{"formula": "triclinic CuMnO2", "sg": "P-1", "xc": "PBEsol+DMFT", "largest screened d-shell local moment in the paramagnetic phase [μ_B]": 3.912, "maximum equal-time d-shell moment [μ_B]": 3.987}
{"formula": "FeCo3Ni3", "sg": "P63/m", "case": "-2.4% biaxial strain in the (0001) plane", "xc": "PBEsol+DMFT", "largest screened d-shell local moment in the paramagnetic phase [μ_B]": 2.165, "maximum equal-time d-shell moment [μ_B]": 2.539}